DFT results

At the PBEsol+U level, a Bi dopant on a Cu site (Bi_Cu) in delafossite ScCuO2 (R-3m, rhombohedral) (sublattice concentration 1/7) (remark: doubtful: differences from other cells or methods may come from unequal k-meshes, smearings or other settings) shows a largest local magnetic moment (spin contribution) of 0.667 μB.